{"compound": "(0001)-oriented β-Si3N4 with 6.0 NH2 and 6.0 NH surface species per nm²", "system": "band of the C-H stretch of CH2 bonded to C and N (the higher in wavenumber of 2 such; 2 modes per cell) at the reacting site after the step N-H* + Hf(NEtMe)4 → N-Hf(NEtMe)3* + HNEtMe, 1.5 nm² per periodic cell", "method": "r2SCAN+rVV10", "remark": "not checked against measurements; the product may have lower forms", "IR band intensity per simulation cell (electric field along the surface normal) [km/mol]": 7.1}
{"compound": "Si (001) (2×1 phase, H-capped elsewhere)", "system": "band of the wag of H bonded to B and Si (mixed with the motion of the slab's own bonds; twist of BH2 bonded to two Si; one mode per cell) at the reacting site after the step B2H6(g) → BH3* + BH3(g) (at the two atoms of one dimer (bare Si and bare Si)), 2.4 nm² per periodic cell", "method": "DFT-PBEsol", "remark": "not checked against measurements; the product may have lower forms; less sure, as it couples to atoms that were held", "IR band intensity per simulation cell (electric field along the surface normal) [km/mol]": 0.0}
{"compound": "SiO2(101) (α-cristobalite, 4.9 single silanols/nm²)", "system": "band of the antisymmetric Hf-Cl stretch of Cl bonded to Hf (one mode per cell) at the reacting site before the step O-HfCl3* + H2S → O-HfCl2(SH)* + HCl (earlier: HfCl4 binds at O-H and loses Cl as HCl), 1.6 nm² per periodic cell", "method": "rev-vdW-DF2", "remark": "not checked against measurements; less sure, as it couples to atoms that were held", "IR band intensity per simulation cell (electric field along the surface normal) [km/mol]": 4.5}
{"compound": "Ge(100)-(2×1), with one OH and one H on each dimer, and every OH on the same side of the row", "system": "band of the umbrella of CH3 bonded to N (6 modes per cell) at the reacting site after the step O-H* + Hf(NMe2)4 → O-Hf(NMe2)3* + HNMe2, 1.3 nm² cell", "method": "DFT-PBEsol", "remark": "not checked against measurements; the product may have lower forms; rough, from few k-points", "I_IR per cell (in-plane, x + y) [km/mol]": 22}
{"compound": "GaN(0001), with OH on three in four of the top Ga atoms and H2O on the rest", "system": "band of the bend of OH bonded to Ga (the lower in wavenumber of 2 such; 2 modes per cell), 1.0 nm² cell", "method": "rev-vdW-DF2", "remark": "not checked against measurements; the slab has an unscreened polarization field", "IR band intensity per simulation cell (electric field along the surface normal) [km/mol]": 19}
{"compound": "HfO2(-111) (monoclinic, hydroxylated, terminal OH 2.3/nm², bridging OH 2.3/nm²)", "system": "band of the O-H stretch of OH bonded to Hf (3 modes per cell), 1.3 nm² per periodic cell", "method": "DFT-PBEsol", "remark": "not checked against measurements; rough, from few k-points", "I_IR per cell (in-plane, x + y) [km/mol]": 31}
{"compound": "hydroxylated α-Al2O3(0001), with 15.3 bridging OH per nm²", "system": "band of the symmetric C-H stretch of CH3 bonded to N (2 modes per cell) at the reacting site after the step O-H* + SiMe2(NMe2)2 → O-SiMe2(NMe2)* + HNMe2, 1.4 nm² cell", "method": "r2SCAN+rVV10", "remark": "not checked against measurements; the product may have lower forms", "IR band intensity per simulation cell (electric field along the surface normal) [km/mol]": 150}